HgI2 (mercury diiodide), free-standing 2D crystal by HISS → electron affinity 4.15 eV
Bi2OS2 [C2/m], sheet, 1 layer by HISS+SOC → electron affinity 3.69 eV
Al4 In1 Sb5 [I-4m2], (100) slab, d_slab = 4.4 Å by HSE06 → electron affinity 3.53 eV
Al1 H1 Si1 Sr1, (11-20) thin film, with a thickness of about 8 Å by mBEEF → electron affinity 3.51 eV
Bi3SbS6 [Cmc21], (100) surface, 10.9 Å film by HSE06 (remark: doubtful: the cells may differ in a second way, such as a distortion that only some of them made, so their differences needn't come from the stated change) → electron affinity 3.30 eV
GeO2 [Pna21], (010) surface, 10.8 Å film by PBEsol → electron affinity 5.72 eV
Hg4 Se2 Te3 Zn1 [R3m], (11-20) slab, d_slab = 8.9 Å by HSE06 → electron affinity 4.12 eV
Al3 In2 P5 [R3m], (11-20) slab, d_slab = 8.0 Å by PBEsol → electron affinity 4.26 eV